1. Pt3Cu3Al2 (R-3m): DFT-r2SCAN DOS within ~0.2 eV of EF 0.297 states/eV per atom